Q: What does LAK on r2SCAN geometries give for the 14 Ga atoms in amorphous In-Ga-Zn-O (In:Ga:Zn = 2:1:2) (defect-free, quenched sample 4) (remark: such values missed their lab check; a learned potential made the glass)?
A: The average absolute nuclear quadrupole coupling constant C_Q of ⁷¹Ga across all sites is 15.9 MHz, the average magnitude of C_Q(⁷¹Ga) for the 10 Ga atoms bonded to 4 O is 15.8 MHz and the average magnitude of C_Q(⁷¹Ga) for the 3 Ga atoms bonded to 5 O is 16.8 MHz.

Task: estimate the r2SCAN result for the 12 Ga atoms in amorphous In-Ga-Zn-O (In:Ga:Zn = 1:1:4) (defect-free, quenched sample 3) (remark: such values missed their lab check; a learned potential made the glass).
Answer: average absolute nuclear quadrupole coupling constant C_Q of ⁷¹Ga across all sites 13.8 MHz and average magnitude of C_Q(⁷¹Ga) for the 10 Ga atoms bonded to 4 O 12.8 MHz

Q: What does r2SCAN give for the 24 Ga atoms in InGaZnO4 (amorphous, quench rate = 270 K/ps) (defect-free, quenched sample 4) (remark: such values missed their lab check; a learned potential made the glass)?
A: The average absolute nuclear quadrupole coupling constant C_Q of ⁷¹Ga across all sites is 15.3 MHz, the average magnitude of C_Q(⁷¹Ga) for the 12 Ga atoms bonded to 4 O is 15.5 MHz and the average magnitude of C_Q(⁷¹Ga) for the 11 Ga atoms bonded to 5 O is 14.1 MHz.

Q: What does r2SCAN with semicore states give for the 6 Ga atoms in amorphous In-Ga-Zn oxide (In:Ga:Zn = 10:1:1) (defect-free, quenched sample 1) (remark: such values missed their lab check; a learned potential made the glass)?
A: The average absolute nuclear quadrupole coupling constant C_Q of ⁷¹Ga across all sites is 18.3 MHz and the average magnitude of C_Q(⁷¹Ga) for the 5 Ga atoms bonded to 4 O is 17.3 MHz.

Task: estimate the LAK on r2SCAN geometries result for the 18 Ga atoms in amorphous In-Ga-Zn-O (In:Ga:Zn = 1:1:2) (defect-free, quenched sample 5) (remark: such values missed their lab check; a learned potential made the glass).
Answer: average absolute nuclear quadrupole coupling constant C_Q of ⁷¹Ga across all sites 13.4 MHz and average magnitude of C_Q(⁷¹Ga) for the 17 Ga atoms bonded to 4 O 13.0 MHz

Q: What does r2SCAN with semicore states give for the 8 Ga atoms in amorphous In-Ga-Zn-O (In:Ga:Zn = 5:1:3) (defect-free, quenched sample 4) (remark: such values missed their lab check; a learned potential made the glass)?
A: The average absolute nuclear quadrupole coupling constant C_Q of ⁷¹Ga across all sites is 16.0 MHz and the average magnitude of C_Q(⁷¹Ga) for the 6 Ga atoms bonded to 4 O is 16.2 MHz.

Task: estimate the r2SCAN with semicore states result for the 6 Ga atoms in amorphous In-Ga-Zn-O (In:Ga:Zn = 5:1:6) (defect-free, quenched sample 1) (remark: such values missed their lab check; a learned potential made the glass).
Answer: average absolute nuclear quadrupole coupling constant C_Q of ⁷¹Ga across all sites 20.1 MHz and average magnitude of C_Q(⁷¹Ga) for the 5 Ga atoms bonded to 4 O 19.3 MHz

Q: What does HSE06 on r2SCAN geometries give for the 36 Ga atoms in indium gallium oxide (amorphous, 1 In per 1 Ga) (defect-free, quenched sample 1) (remark: such values missed their lab check; a learned potential made the glass)?
A: The average absolute nuclear quadrupole coupling constant C_Q of ⁷¹Ga across all sites is 16.9 MHz, the average magnitude of C_Q(⁷¹Ga) for the 21 Ga atoms bonded to 4 O is 18.1 MHz and the average magnitude of C_Q(⁷¹Ga) for the 13 Ga atoms bonded to 5 O is 14.6 MHz.

Task: estimate the r2SCAN with semicore states result for the 72 Ga atoms in amorphous Ga2O3 (a-Ga2O3) (defect-free, quenched sample 2) (remark: such values missed their lab check; a learned potential made the glass).
Answer: average absolute nuclear quadrupole coupling constant C_Q of ⁷¹Ga across all sites 17.4 MHz, average magnitude of C_Q(⁷¹Ga) for the 32 Ga atoms bonded to 4 O 19.7 MHz, average magnitude of C_Q(⁷¹Ga) for the 35 Ga atoms bonded to 5 O 15.8 MHz and average magnitude of C_Q(⁷¹Ga) for the 5 Ga atoms bonded to 6 O 14.8 MHz

Task: estimate the HSE06 on r2SCAN geometries result for the 60 Ga atoms in indium gallium oxide (amorphous, 1 In per 5 Ga) (defect-free, quenched sample 1) (remark: such values missed their lab check; a learned potential made the glass).
Answer: average absolute nuclear quadrupole coupling constant C_Q of ⁷¹Ga across all sites 16.8 MHz, average magnitude of C_Q(⁷¹Ga) for the 31 Ga atoms bonded to 4 O 17.2 MHz, average magnitude of C_Q(⁷¹Ga) for the 25 Ga atoms bonded to 5 O 17.2 MHz and average magnitude of C_Q(⁷¹Ga) for the 4 Ga atoms bonded to 6 O 11.7 MHz

Q: What does r2SCAN with semicore states give for the 28 Ga atoms in amorphous In-Ga-Zn oxide (In:Ga:Zn = 2:2:1) (defect-free, quenched sample 7) (remark: such values missed their lab check; a learned potential made the glass)?
A: The average absolute nuclear quadrupole coupling constant C_Q of ⁷¹Ga across all sites is 17.5 MHz, the average magnitude of C_Q(⁷¹Ga) for the 18 Ga atoms bonded to 4 O is 18.8 MHz and the average magnitude of C_Q(⁷¹Ga) for the 9 Ga atoms bonded to 5 O is 16.4 MHz.

Q: What does HSE06 on r2SCAN geometries give for the 16 Ga atoms in amorphous In-Ga-Zn oxide (In:Ga:Zn = 4:2:3) (defect-free, quenched sample 5) (remark: such values missed their lab check; a learned potential made the glass)?
A: The average absolute nuclear quadrupole coupling constant C_Q of ⁷¹Ga across all sites is 15.1 MHz, the average magnitude of C_Q(⁷¹Ga) for the 13 Ga atoms bonded to 4 O is 16.4 MHz and the average magnitude of C_Q(⁷¹Ga) for the 3 Ga atoms bonded to 5 O is 9.40 MHz.

Task: estimate the r2SCAN result for the 18 Ga atoms in indium gallium oxide (amorphous, 3 In per 1 Ga) (defect-free, quenched sample 4) (remark: such values missed their lab check; a learned potential made the glass).
Answer: average absolute nuclear quadrupole coupling constant C_Q of ⁷¹Ga across all sites 15.2 MHz, average magnitude of C_Q(⁷¹Ga) for the 10 Ga atoms bonded to 4 O 15.2 MHz and average magnitude of C_Q(⁷¹Ga) for the 7 Ga atoms bonded to 5 O 16.3 MHz

Task: estimate the LAK on r2SCAN geometries result for the 24 Ga atoms in amorphous In-Ga oxide (In:Ga = 2:1) (defect-free, quenched sample 2) (remark: such values missed their lab check; a learned potential made the glass).
Answer: average absolute nuclear quadrupole coupling constant C_Q of ⁷¹Ga across all sites 16.1 MHz, average magnitude of C_Q(⁷¹Ga) for the 10 Ga atoms bonded to 4 O 18.5 MHz, average magnitude of C_Q(⁷¹Ga) for the 10 Ga atoms bonded to 5 O 13.5 MHz and average magnitude of C_Q(⁷¹Ga) for the 4 Ga atoms bonded to 6 O 16.8 MHz

Q: What does r2SCAN give for the 36 Ga atoms in amorphous In-Ga-Zn oxide (In:Ga:Zn = 2:3:1) (defect-free, quenched sample 1) (remark: such values missed their lab check; a learned potential made the glass)?
A: The average absolute nuclear quadrupole coupling constant C_Q of ⁷¹Ga across all sites is 16.1 MHz, the average magnitude of C_Q(⁷¹Ga) for the 27 Ga atoms bonded to 4 O is 16.4 MHz and the average magnitude of C_Q(⁷¹Ga) for the 9 Ga atoms bonded to 5 O is 15.3 MHz.

Task: estimate the r2SCAN with semicore states result for the 48 Ga atoms in amorphous In-Ga-Zn-O (In:Ga:Zn = 1:4:1) (defect-free, quenched sample 1) (remark: such values missed their lab check; a learned potential made the glass).
Answer: average absolute nuclear quadrupole coupling constant C_Q of ⁷¹Ga across all sites 17.4 MHz, average magnitude of C_Q(⁷¹Ga) for the 30 Ga atoms bonded to 4 O 17.1 MHz, average magnitude of C_Q(⁷¹Ga) for the 15 Ga atoms bonded to 5 O 19.4 MHz and average magnitude of C_Q(⁷¹Ga) for the 3 Ga atoms bonded to 6 O 11.1 MHz

Q: What does r2SCAN with semicore states give for the 12 Ga atoms in amorphous In-Ga-Zn-O (In:Ga:Zn = 4:1:1) (defect-free, quenched sample 4) (remark: such values missed their lab check; a learned potential made the glass)?
A: The average absolute nuclear quadrupole coupling constant C_Q of ⁷¹Ga across all sites is 17.3 MHz, the average magnitude of C_Q(⁷¹Ga) for the 3 Ga atoms bonded to 4 O is 26.0 MHz, the average magnitude of C_Q(⁷¹Ga) for the 6 Ga atoms bonded to 5 O is 13.2 MHz and the average magnitude of C_Q(⁷¹Ga) for the 3 Ga atoms bonded to 6 O is 16.7 MHz.

Q: What does r2SCAN give for the 18 Ga atoms in amorphous In-Ga-Zn oxide (In:Ga:Zn = 2:1:1) (defect-free, quenched sample 7) (remark: such values missed their lab check; a learned potential made the glass)?
A: The average absolute nuclear quadrupole coupling constant C_Q of ⁷¹Ga across all sites is 17.1 MHz, the average magnitude of C_Q(⁷¹Ga) for the 15 Ga atoms bonded to 4 O is 17.6 MHz and the average magnitude of C_Q(⁷¹Ga) for the 3 Ga atoms bonded to 5 O is 14.8 MHz.

Q: What does LAK on r2SCAN geometries give for the 12 Ga atoms in amorphous In-Ga-Zn-O (In:Ga:Zn = 2:1:3) (defect-free, quenched sample 2) (remark: such values missed their lab check; a learned potential made the glass)?
A: The average absolute nuclear quadrupole coupling constant C_Q of ⁷¹Ga across all sites is 13.8 MHz, the average magnitude of C_Q(⁷¹Ga) for the 9 Ga atoms bonded to 4 O is 12.3 MHz and the average magnitude of C_Q(⁷¹Ga) for the 3 Ga atoms bonded to 5 O is 18.2 MHz.

Q: What does r2SCAN with semicore states give for the 36 Ga atoms in amorphous In-Ga-Zn oxide (In:Ga:Zn = 1:3:2) (defect-free, quenched sample 7) (remark: such values missed their lab check; a learned potential made the glass)?
A: The average absolute nuclear quadrupole coupling constant C_Q of ⁷¹Ga across all sites is 15.6 MHz, the average magnitude of C_Q(⁷¹Ga) for the 28 Ga atoms bonded to 4 O is 15.9 MHz and the average magnitude of C_Q(⁷¹Ga) for the 8 Ga atoms bonded to 5 O is 14.7 MHz.

Q: What does r2SCAN give for the 24 Ga atoms in amorphous In-Ga-Zn-O (In:Ga:Zn = 3:2:1) (defect-free, quenched sample 2) (remark: such values missed their lab check; a learned potential made the glass)?
A: The average absolute nuclear quadrupole coupling constant C_Q of ⁷¹Ga across all sites is 17.0 MHz, the average magnitude of C_Q(⁷¹Ga) for the 16 Ga atoms bonded to 4 O is 19.3 MHz and the average magnitude of C_Q(⁷¹Ga) for the 6 Ga atoms bonded to 5 O is 14.3 MHz.

Q: What does LAK on r2SCAN geometries give for the 36 Ga atoms in amorphous In-Ga-Zn-O (In:Ga:Zn = 1:2:1) (defect-free, quenched sample 3) (remark: such values missed their lab check; a learned potential made the glass)?
A: The average absolute nuclear quadrupole coupling constant C_Q of ⁷¹Ga across all sites is 17.4 MHz, the average magnitude of C_Q(⁷¹Ga) for the 24 Ga atoms bonded to 4 O is 17.3 MHz and the average magnitude of C_Q(⁷¹Ga) for the 11 Ga atoms bonded to 5 O is 17.7 MHz.